Simulation summary

Formula & Symmetry & System & Functional & Calculated E$_{gap}$ [eV] \\
\hline
Ag2CuAuPd2Sn2 & Pm & 1 + 1 superlattice & PBE & 0.00 \\